Computed values

r2SCAN predicts that AuZn5 (#11) has a closest atom–atom distance of 2.600 angstrom. LAK gives alpha-Sr3P2O8 (remark: doubtful: it includes the strain energy of another functional's geometry) an E_form of -3.23 eV per atom. Experimentally, it has a formation enthalpy of -4129 kJ/mol (298 K). PET-OMAD-S (machine-learned potential) predicts that Ag_Ge (site 2 of 2) in ScGe2BiSe5 (#156) (on 1 of 8 sublattice sites) (remark: doubtful: it includes the strain energy of another functional's geometry) has an energy of substitution of 0.39 eV. PBEsol predicts that a (001)-oriented surface of TiPd4 (#87) (film 5.8 angstroms in thickness) has a mean density of states in a window of roughly ±0.2 eV centred on EF of 0.730 states/eV per atom. PET-OMat-S (machine-learned potential) gives a (10-10)-oriented surface of EuHgPb (#186) (film 12.9 angstroms in thickness) a specific surface energy of 0.63 J/m^2. HSE06 predicts that H_i^{0} in In5GaN6 (#3) (vs. pure elements, 24 atoms/cell) (remark: doubtful: it includes the strain energy of another functional's geometry) has a formation energy E_f of 1.17 eV. PBEsol predicts that V_Rb^{0} (6-fold site) in Rb3CrH6 (#225) (40 atoms per supercell) has a mean radial shift ⟨Δr⟩ of the defect's first neighbours (negative if inward) of 0.007 angstrom and a largest displacement of a host atom of 0.229 angstrom. PBEsol+SOC predicts that the (0001) surface of UPt3 (P63/mmc) (7.4 Å film) (remark: doubtful) has a WF of 4.47 eV. LDA predicts that Nb_Sb (6-fold site) in YSb4Te7 (#164) (on 1 of 12 sublattice sites) has a mean density of states in a window of roughly ±0.4 eV centred on EF of 0.578 states/eV per atom. r²SCAN+SOC gives Ti10PdSb5 (C2) a mean density of states in a window of roughly ±0.4 eV centred on EF of 0.857 states/eV per atom. WC predicts that a neutral Pd-on-Mg antisite in Mg2ScPd3 (P4/mmm) (24-atom cell, from the pure elements) (remark: doubtful: it includes the strain energy of another functional's geometry) has a formation energy E_f of 0.63 eV. N12 gives Zr_Mg (4-fold site) in Mg2SiO4 (#36) (on 1 of 12 sublattice sites) (remark: doubtful: the moment doesn't fit the electron count, so bands are partly filled on this k-mesh) a cell spin magnetic moment of 1.875 μ_B and a maximum local spin moment of 1.142 μ_B. PBEsol gives a slab model of the (11-20) surface of La2PtPd (film thickness ~8 Å, {110}-oriented with respect to the parent cubic axes) a mean density of states in a window of roughly ±0.2 eV centred on EF of 0.701 states/eV per atom. r2SCAN predicts that the (110) surface of MoRh3Zn2 (P4/mmm) (6.0 Å film) has a specific surface energy of 2.26 J/m^2. PBEsol gives Fe5Co2Ni (#139) a mean density of states in a window of roughly ±0.4 eV centred on EF of 0.890 states/eV per atom, a spin polarization around the Fermi energy of -53.09 % and a maximum local spin moment of 2.697 μ_B. r2SCAN gives a (100)-oriented surface of Ag2CuSn (#59) (film 9.2 angstroms in thickness) a specific surface energy of 0.73 J/m^2.